Compound; Symmetry; Case; Method; Result
HfW2Fe9; R-3m; -; DFT-r2SCAN; "density of states at the Fermi energy including spin-orbit interaction 0.62 per eV per atom; E_coh with spin-orbit coupling 5.15 eV per atom"
RaTaF7; P21/m; -; r2SCAN + SOC; "spin splitting of the valence band 0.00 meV; spin-splitting coefficient αVB 0.00 eV Å; magnitude of the conduction-band spin splitting 0.00 meV; conduction-band spin-splitting coefficient α 0.00 eV Å"
Li2NpN2; P-3m1; -; DFT-r2SCAN; "Pugh ratio (K/G) 1.57; longitudinal speed of sound 5.33 km s⁻¹; sound velocity vT (shear mode) 3.13 km s⁻¹; Debye sound velocity vD 3.47 km s⁻¹; θD 455 K; minimum lattice contribution to the thermal conductivity 1.3 W/(m K)"
chalcopyrite Ga0.5Al0.5P; -; -; DFT-r2SCAN; "EFG Vzz (Ga) -0.03 ×10²¹ V/m²; asymmetry parameter η of the Ga EFG tensor 0.00; absolute value of the nuclear quadrupole coupling constant of gallium 0.123 MHz; highest-frequency Ga NQR line 0.062 MHz; EFG Vzz (Al) 0.008 ×10²¹ V/m²; asymmetry parameter η of the Al EFG tensor 0.00"
fcc Pt; -; -; DFT-r2SCAN; "imaginary part of the interband dielectric function at 0.5 eV 98; imaginary part of the interband dielectric function at 0.75 eV 65; imaginary part of the interband dielectric function at 1 eV 48; imaginary part of the interband dielectric function at 1.25 eV 38; imaginary part of the interband dielectric function at 1.5 eV 30; imaginary part of the interband dielectric function at 2 eV 20"
Ba3LuSb3; C2/c; 121Sb Mössbauer spectrum; r2SCAN+rVV10; average isomer shift relative to InSb 1.22 mm/s
Mg4RhPd3; R-3m; -; DFT-r2SCAN; "real part ε1 of the complex permittivity for 633 nm light -8.2; imaginary relative permittivity (2nk) at 633 nm 15"
C12H12ClNO5; P2_1; -; r2SCAN+rVV10; electron effective mass m* 5.30 mₑ
Hf4NiCu; P4/mmm; -; DFT-r2SCAN; "hafnium 5d occupation number per atom 3.1; occupied Hf 5d band centre relative to EF -1.85 eV; nickel 3d occupation number per atom 8.8; occupied Ni 3d band centre relative to EF -2.29 eV; copper 3d occupation number per atom 9.6; occupied Cu 3d band centre relative to EF -3.43 eV"
ScZnGa2; Cmcm; -; DFT-r2SCAN; "avg. Bader vol. (Sc) 12.2 Å^3; avg. Bader vol. (Zn) 16.5 Å^3; avg. Bader vol. (Ga) 19.8 Å^3"
Pd6AuBi; P4/mmm; -; DFT-r2SCAN; formation enthalpy -0.17 eV per atom
Sr2Pt2Au; C2/c; -; DFT-r2SCAN; "real part ε1 of the complex permittivity for 633 nm light 1.9; imaginary relative permittivity (2nk) at 633 nm 15"